Computed values

PBEsol gives La2Pt2Pd4B [I4/mmm] a density of states within about 0.4 eV of the Fermi level of 0.350 states/eV per atom.
PBEsol predicts that KNa7O4 [P3m1] (remark: doubtful) has a static dielectric constant of 6.5.
AM05 gives tetragonal Hf<sub>3</sub>Ge<sub>2</sub> [P4/mbm, No. 127] a density of states within about 0.4 eV of the Fermi level of 0.668 states/eV per atom.
PBEsol predicts that triclinic In<sub>2</sub>K<sub>2</sub>AsP [P-1, No. 2] (remark: doubtful: it relaxed to a cell whose proportions differ from the given one's by over 8%) has a mean electron effective mass of 0.19 electron masses.
WC gives monoclinic AlAgSiTe<sub>2</sub>Se<sub>2</sub> [C2, No. 5] (remark: doubtful: it includes the strain energy of another functional's geometry) an energy of mixing from AgAlSiTe4 and AgAlSiSe4 in the I-4 structure of 13.38 meV/atom.
r2SCAN+rVV10+SOC gives monoclinic Ta<sub>6</sub>Y<sub>3</sub>ON<sub>11</sub> [Cm, No. 8] (middle one of the dopant pairs) (remark: doubtful: it includes the strain energy of another functional's geometry) an interaction energy of the pair (negative for attraction) of 0.015 eV.
HSE06 gives cubic AlAuTi [F-43m, No. 216] a theoretical band gap of 1.07 eV.
HSE06 gives CaH2F4 [Fddd] a theoretical band gap of 10.00 eV.
vdW-DF2 gives the (010) surface of monoclinic CuGe<sub>2</sub>As<sub>3</sub> [Cc, No. 9] (film thickness 5.9 Å) a work function of 5.13 eV.
r2SCAN predicts that the (100) surface of tetragonal BaSe<sub>2</sub>S [P-42<sub>1</sub>m, No. 113] (film thickness 3.5 Å) has an electron affinity of 3.31 eV.
r2SCAN+D3(BJ)-ATM predicts that the (11-20) surface of Rh2Sn3 [P63/mmc] (4.2 Å film) has a work function of 4.51 eV.
MACE-MPA-0+D3(BJ) (machine-learned potential) gives SrZnO2 [R-3m] an elastic constant C44 of 0.56 GPa and a Poisson's ratio (Hill average) of 0.425.
LDA predicts that the (001) surface of monoclinic Pd<sub>3</sub>AsSe [C2/m, No. 12] (film thickness 12.8 Å) has a density of states within about 0.2 eV of the Fermi level of 0.616 states/eV per atom.
PBEsol gives the (100) surface of PtIn5 [P21/m] (12.5 Å film) a work function of 4.18 eV.
HSE06 gives S substituting for O (site 1 of 3) in CaSeO4 [Cmce] (1 in 16) a lattice constant a of 7.167 Å, a lattice constant b of 15.75 Å, a lattice constant c of 6.463 Å, a mean distance from the doped site to its nearest neighbour of 2.057 Å and a change in volume per atom of 8.208 %.
HSE06 predicts that arsenic replacing tellurium (As<sub>Te</sub>) (site 1 of 4) in monoclinic Sn<sub>3</sub>Ge<sub>4</sub>S<sub>3</sub>Te<sub>4</sub> [Cm, No. 8] (25% As-doped) has a theoretical gap between filled and empty levels of 0.000 eV.
SevenNet-0 (machine-learned potential) predicts that tetragonal Al<sub>5</sub>Ni<sub>2</sub>RuTi<sub>2</sub> [P4/mmm, No. 123] has a formation energy of -0.62 eV per atom.
r2SCAN predicts that a neutral palladium vacancy (V<sub>Pd</sub>) in tetragonal SnGaZn<sub>2</sub>Pd<sub>4</sub> [P4/mmm, No. 123] (periodic cell with 32 atoms) has a mean outward shift of the defect site's first shell of neighbours of -0.036 Å and a largest shift of a host atom of 0.139 Å.
PBEsol predicts that the (100) surface of Ta4Rh5 [I4/mmm] (12.6 Å film) has a work function of 4.37 eV.
PBEsol predicts that the (110) surface of SrCu3Ge2 [C2/m] (11.6 Å film) has a surface energy of 1.17 J/m².
HSE06 gives monoclinic Rh<sub>2</sub>K<sub>2</sub>SeS<sub>3</sub> [Cm, No. 8] a theoretical band gap of 2.13 eV.
rVV10 gives a 2D slab of monoclinic V<sub>2</sub>PdTe<sub>6</sub> [C2/m, No. 12] (1-layer slab) a net magnetic moment of 0.28 μB per atom.
r2SCAN predicts that the (010) surface of Li2NbO3 [C2/m] (4.4 Å film) has a surface energy of 1.90 J/m².
HISS predicts that orthorhombic Pt<sub>3</sub>Ti<sub>3</sub>GeSi<sub>2</sub> [Imm2, No. 44] has a theoretical widest gap near the Fermi level of 1.828 eV and a theoretical gap between filled and empty levels of 1.828 eV.
r2SCAN+rVV10 gives gold replacing germanium (Au<sub>Ge</sub>) in orthorhombic GeClBr [Pmn2<sub>1</sub>, No. 31] (site fraction 1/8) a lattice constant a of 3.832 Å, a lattice constant b of 6.876 Å, a lattice constant c of 6.506 Å, a mean distance from the doped site to its 6 nearest neighbours of 2.883 Å and a change in volume per atom of -1.987 %.
MACE-MPA-0 (machine-learned potential) predicts that Sc4Pt2AuAg [R-3m] has a formation energy of -0.90 eV per atom.
rVV10 predicts that Zr2S3Se [C2/m] has a hole mass (harmonic mean over directions) of 0.334 m_e, a shear modulus (Hill average) of 15.53 GPa, a Young's modulus (Hill average) of 40.66 GPa and a Poisson's ratio (Hill average) of 0.309.
MACE-MPA-0 (machine-learned potential) gives Co substituting for Ni (next to 2 In, 8 Ni and 2 Ta) in TaNi6In [P4/mmm] (1 in 24) a substitution energy of 0.32 eV.
HSE06 gives cobalt replacing iron (Co<sub>Fe</sub>) in cubic perovskite FeSrO<sub>3</sub> (site fraction 1/8) (remark: doubtful: the run may have ended in a false, metastable or unconverged electronic or spin state) a density of states within about 0.4 eV of the Fermi level of 0.074 states/eV per atom, a spin polarisation near the Fermi level of 85.74 %, a net spin moment of the cell of 27 μB and a largest spin moment on one atom of 3.960 μB.
r2SCAN gives Pd8AgZn2 [C2/m] a density of states within about 0.4 eV of the Fermi level of 0.733 states/eV per atom.
r2SCAN predicts that the (001) surface of AuSbS2 [P-1] (11.9 Å film) has a mean distance to the nearest neighbour of 2.323 Å, a distance between the film's outermost nuclei of 9.566 Å and a shortest distance between two atoms of 2.285 Å.
HSE06 predicts that the (100) surface of tetragonal MnTl<sub>2</sub>SiSe<sub>4</sub> [I-42m, No. 121] (film thickness 4.0 Å) (remark: not the ground state) has a net magnetic moment of 0.62 μB per atom.